Calculated properties

amorphous indium gallium zinc oxide with an atomic ratio of In:Ga:Zn = 2:1:2, Zn atom (bonded to 3 O; to 4 O without the defect; 3.78 Å from the defect) at an O vacancy holding one H (charge -1; as H on metal; the missing O was bonded to 2 In and 2 Zn; nearest metals Zn at 2.0 Å, In at 2.1 Å, In at 2.3 Å, Zn at 2.4 Å and Ga at 2.7 Å) by LAK on r2SCAN geometries (remark: such values missed their lab check; a learned potential made the glass; it may ionize in a larger cell; metals trap two of the electrons, and in HSE06 such forms are almost never as stable as charge +1) => C_Q (e²qQ/h) of ⁶⁷Zn -15.1 MHz
amorphous indium gallium zinc oxide with an atomic ratio of In:Ga:Zn = 1:2:1, Zn atom (bonded to 4 O; 3.62 Å from the defect) at an O vacancy (charge +2; the missing O was bonded to 3 Ga; nearest metals Ga at 2.5 Å, Ga at 2.6 Å, Ga at 2.8 Å, Zn at 3.5 Å and Ga at 3.6 Å) by r2SCAN (remark: such values missed their lab check; a learned potential made the glass; includes a lasting rearrangement of the glass) => C_Q (e²qQ/h) of ⁶⁷Zn 10.7 MHz, electric-field-gradient (EFG) asymmetry η 0.77
InGaZnO₄ (amorphous), Zn atom (bonded to 4 O at 1.94 to 1.99 Å), defect-free, quenched sample 7 by r2SCAN (remark: such values missed their lab check; a learned potential made the glass) => C_Q (e²qQ/h) of ⁶⁷Zn 17.4 MHz, electric-field-gradient (EFG) asymmetry η 0.64
amorphous In-Zn-O with In:Zn = 1:3, Zn atom (bonded to 4 O; 3.82 Å from the defect) at an O vacancy holding two H (charge 0; as two H on metals; the missing O was bonded to 2 In and 2 Zn; nearest metals Zn at 1.9 Å, Zn at 2.3 Å, In at 2.4 Å, In at 2.6 Å and Zn at 2.7 Å) by LAK on r2SCAN geometries (remark: such values missed their lab check; a learned potential made the glass; includes a lasting rearrangement of the glass) => C_Q (e²qQ/h) of ⁶⁷Zn 16.9 MHz
amorphous Ga-Zn-O with Ga:Zn = 1:1, Zn atom (bonded to 4 O; 3.82 Å from the defect) at interstitial H (charge +1; as a hydroxyl; nearest metals Ga at 2.4 Å, Ga at 2.4 Å, Ga at 2.9 Å, Ga at 3.1 Å and Ga at 3.7 Å) by LAK on r2SCAN geometries (remark: such values missed their lab check; a learned potential made the glass) => C_Q (e²qQ/h) of ⁶⁷Zn -13.4 MHz
amorphous In-Ga-Zn oxide (In:Ga:Zn = 2:1:1), Zn atom (bonded to 4 O; to 5 O without the defect; 2.29 Å from the defect) at an O vacancy holding one H (charge -1; as H on metal; the missing O was bonded to 1 In, 1 Ga and 2 Zn; nearest metals In at 1.8 Å, Zn at 2.0 Å, Zn at 2.3 Å, Ga at 2.7 Å and Ga at 3.5 Å) by LAK on r2SCAN geometries (remark: such values missed their lab check; a learned potential made the glass; it may ionize in a larger cell; metals trap two of the electrons, and in HSE06 such forms are almost never as stable as charge +1) => C_Q (e²qQ/h) of ⁶⁷Zn -22.9 MHz
amorphous Ga-Zn-O with Ga:Zn = 1:5, Zn atom (bonded to 4 O; 3.36 Å from the defect) at interstitial H (charge -1; as H on metal; nearest metals Zn at 1.6 Å, Zn at 1.8 Å, Zn at 1.9 Å, Zn at 3.3 Å and Zn at 3.4 Å) by r2SCAN (remark: such values missed their lab check; a learned potential made the glass; usually not the lowest form at this charge) => C_Q (e²qQ/h) of ⁶⁷Zn -7.5 MHz, electric-field-gradient (EFG) asymmetry η 0.78
amorphous indium gallium zinc oxide with an atomic ratio of In:Ga:Zn = 10:1:1, Zn atom (bonded to 4 O; 3.41 Å from the defect) at an O vacancy holding one H (charge +1; as H on metal; the missing O was bonded to 4 In; nearest metals In at 2.2 Å, In at 2.2 Å, In at 2.5 Å, In at 3.1 Å and Zn at 3.4 Å) by LAK on r2SCAN geometries (remark: such values missed their lab check; a learned potential made the glass) => C_Q (e²qQ/h) of ⁶⁷Zn -16.2 MHz
amorphous In-Zn-O with In:Zn = 1:2, Zn atom (bonded to 4 O; 3.77 Å from the defect) at interstitial H (charge -1; as H on metal; nearest metals Zn at 1.6 Å, In at 2.3 Å, In at 2.5 Å, Zn at 2.8 Å and In at 3.1 Å) by LAK on r2SCAN geometries (remark: such values missed their lab check; a learned potential made the glass; the structure isn't a minimum in HSE06; usually not the lowest form at this charge; includes a lasting rearrangement of the glass) => C_Q (e²qQ/h) of ⁶⁷Zn -14.2 MHz
amorphous indium gallium zinc oxide with an atomic ratio of In:Ga:Zn = 1:1:4, Zn atom (bonded to 4 O; 3.71 Å from the defect) at an O vacancy holding one H (charge -1; as H on metal; the missing O was bonded to 1 Ga and 2 Zn; nearest metals Zn at 1.6 Å, Zn at 1.7 Å, Zn at 2.1 Å, Zn at 2.2 Å and Zn at 3.3 Å) by r2SCAN (remark: such values missed their lab check; a learned potential made the glass; it may ionize in a larger cell; metals trap two of the electrons, and in HSE06 such forms are almost never as stable as charge +1; includes a lasting rearrangement of the glass) => C_Q (e²qQ/h) of ⁶⁷Zn -22.5 MHz, electric-field-gradient (EFG) asymmetry η 0.82
amorphous indium gallium zinc oxide with an atomic ratio of In:Ga:Zn = 4:2:3, Zn atom (bonded to 5 O; 2.95 Å from the defect) at interstitial H (charge -1; as a hydroxyl; nearest metals In at 2.6 Å, In at 2.8 Å, Zn at 2.8 Å, In at 2.9 Å and Zn at 3.0 Å) by HSE06 on r2SCAN geometries (remark: such values missed their lab check; a learned potential made the glass; it may ionize in a larger cell; metals trap two of the electrons, and in HSE06 such forms are almost never as stable as charge +1; the sign means little, as η is near 1) => C_Q (e²qQ/h) of ⁶⁷Zn 12.0 MHz
amorphous indium gallium zinc oxide with an atomic ratio of In:Ga:Zn = 2:1:3, Zn atom (bonded to 4 O; 2.40 Å from the defect) at interstitial H (charge -1; as H on metal; nearest metals Ga at 1.7 Å, Zn at 2.0 Å, Zn at 2.4 Å, Zn at 2.8 Å and Zn at 3.2 Å) by LAK on r2SCAN geometries (remark: such values missed their lab check; a learned potential made the glass; usually not the lowest form at this charge) => C_Q (e²qQ/h) of ⁶⁷Zn -14.6 MHz